We ran rev-vdW-DF2 on Al(CH3CH(CH2)CH3)(dmap) adsorbed on Al-terminated θ-CuAl2(001) (dmap: 1-dimethylamino-2-propoxide) and found that its adsorption-induced work function change at a coverage of one adsorbate per 1.83 nm² is -0.94 eV and its highest harmonic vibrational frequency of the adsorbate is 3055 cm^-1.
We ran rev-vdW-DF2 on Al(Me-amd) adsorbed on Al/Sc-terminated Al3Sc(111) (Me-amd: N,N'-dimethylacetamidinate) and found that its adsorption-induced work function change at a coverage of one adsorbate per 1.16 nm² is -1.19 eV and its highest harmonic vibrational frequency of the adsorbate is 3086 cm^-1.
When Si2H6 on the bare NiAl(110) surface (coverage 1.08 per nm², intact) is calculated with r2SCAN+rVV10 (remark: partly dissociated, with a bond stretched by over 18%), the adsorbate-induced work function change is -0.24 eV.
When XeF2 on an otherwise clean Ti(0001) surface (coverage 0.84 per nm², reacted: split into Xe (unbound) and 2 × F (on Ti), 2 Xe-F bonds opened) is calculated with r2SCAN+rVV10 (remark: the slab's magnetism is unchecked; the slab's magnetism is probably much exaggerated), the adsorbate-induced work function change is -0.17 eV and the magnitude of the net Hirshfeld spin moment on the adsorbate is 0.17 μB.